Computed values

Q: What does r²SCAN give for CaYAgGe (space group F-43m)?
A: The average Bader charge of Ca is 1.33 e, the average Bader charge of Y is 1.60 e, the average Bader charge of Ag is -1.17 e and the average Bader charge of Ge is -1.76 e.

Task: estimate the r²SCAN result for KErP4O12 (space group P21).
Answer: average Bader charge of K 0.89 e, average Bader charge of Er 2.39 e, average Bader charge of P 3.88 e and average Bader charge of O -1.57 e

Q: What does r2SCAN+rVV10 give for tetragonal Ga4GeSb2Te (space group I-42m)?
A: The average Bader charge of Ga is 0.42 e, the average Bader charge of Ge is -0.35 e, the average Bader charge of Sb is -0.40 e and the average Bader charge of Te is -0.56 e.

Q: What does r2SCAN+rVV10 give for orthorhombic Ca2GaSbSe5 (space group Cmc21)?
A: The average Bader charge of Ca is 1.53 e, the average Bader charge of Ga is 1.02 e, the average Bader charge of Sb is 1.05 e and the average Bader charge of Se is -1.03 e.